First-principles data

rhombohedral Al3As3GaP [R3m, rhombohedral], (11-20) face, 4.0 Å thin film by PBE → γ_surf 0.56 J m⁻²